crystal	symmetry	system	functional	remark	result
ferroelectric orthorhombic hafnium oxide	-	substitutional N impurity at the O site adjacent to a substitutional C impurity at the O site, charge +1, at a 4-fold site of O, C1 symmetry, local vibrational mode: the only one, mainly a stretch of N-C	r2SCAN	its lab check passed, but had no case like this	change in harmonic vibrational frequency on ¹⁵N labelling of the ¹⁴N atom of the defect -20.5 cm^-1; change in harmonic wavenumber when the defect's carbon-12 atom is replaced by carbon-13 -28.3 cm^-1
gallium nitride	-	Ga vacancy adjacent to a substitutional Si impurity at the Ga site, charge 0, C1 symmetry, local vibrational mode: the 7th highest of 7, in a phonon gap	r2SCAN	its lab check passed, but had no case like this; the ground state's spin is unsure	change in harmonic wavenumber when the defect's silicon-28 atom is replaced by silicon-30 -5.4 cm^-1
gallium phosphide	-	substitutional Si impurity at the Ga site adjacent to a substitutional Mg impurity at the Ga site, charge 0, Cs symmetry, local vibrational mode: the 4th highest of 4 found about its light atoms, in a phonon gap	r2SCAN	its lab check passed, but had no case like this	change in harmonic wavenumber when the defect's silicon-28 atom is replaced by silicon-30 -1.0 cm^-1
germanium	-	interstitial Li atom adjacent to a substitutional Al impurity, at the measured lattice, charge 0, C3v symmetry, local vibrational mode: the 2nd highest of 4, 2-fold degenerate	r2SCAN	-	Δω_harm (⁷Li → ⁶Li at the defect) 22.7 cm^-1
cubic indium oxide	-	substitutional W impurity at the In site adjacent to a substitutional N impurity at the O site, charge +2, C1 symmetry, local vibrational mode: the highest of 6, mainly a stretch of W-N	r2SCAN	its lab check passed, but had no case like this	change in harmonic vibrational frequency on ¹⁵N labelling of the ¹⁴N atom of the defect -26.2 cm^-1
4H-SiC	P63mc	C on Si's site next to Ga on Si's site, 4H polytype, charge 0, Cs symmetry, local vibrational mode: the 3rd highest of 3, mostly of atoms other than the defect's C, in a phonon gap	r2SCAN	its lab check passed, but had no case like this	change in harmonic wavenumber when the defect's carbon-12 atom is replaced by carbon-13 -1.0 cm^-1; ¹²C→¹³C isotope shift of the harmonic frequency for one C atom 1.69 Å from the defect's C -11.0 cm^-1
2H-WS2	P63/mmc	N on S's site next to N on S's site, 2H polytype, at the measured lattice, charge 0, Cs symmetry, local vibrational mode: the 3rd highest of 8, shared by the defect's N and N	r2SCAN	-	¹⁴N → ¹⁵N isotope shift of the harmonic frequency with both defect N atoms substituted -18.9 cm^-1
cubic scandium oxide	-	interstitial H atom adjacent to the Sc vacancy, charge -2, C1 symmetry, local vibrational mode: the highest of 3, mainly a stretch of O-H	r2SCAN	rough, as the stretch pulls hard on its neighbours	harmonic frequency shift on replacing the defect's hydrogen with deuterium -923.3 cm^-1; H/D wavenumber ratio in the harmonic approximation on deuteration of the defect 1.372; ¹⁶O → ¹⁸O isotope shift of the harmonic frequency for an O atom 0.98 Å from the defect H atom -11.3 cm^-1